Computed values

At the PBEsol level, Mg on Ga's site in α-Ga2O3 (R-3c) (charge +1) shows a d(Mg–O) to the closest O atom of 1.91 Å, a radial force constant of the shortest Mg–O pair of 8.8 eV/Å², a distance between Mg and its 2nd closest neighboring O atom of 1.97 Å, a k_stretch(Mg–O) for the 2nd closest O atom to Mg of 7.2 eV/Å², a 3rd shortest Mg–O interatomic distance of 1.99 Å and a Mg–O bond-stretching force constant k (3rd closest O atom) of 5.4 eV/Å².